Computed values

CuAgIn4Sb2Se4 [C222]
functional: hybrid DFT (HSE06)
calculated band gap: 0.18 eV

MgRuCoGe(110) surface [F-43m], film 18.8 angstroms in thickness
functional: optB86b-vdW
calculated band gap: 0.00 eV